DFT results

DFT-LDA gives WMoSTe3 (P3m1) (+1% uniaxial strain along [11-20]) a m_h* (harmonic average over directions) of 1.034 m₀. DFT (PBE) gives the copper aluminum fluoride CuAlF4 (Cmmm, No. 65) a volume of 12.7 Å3/atom.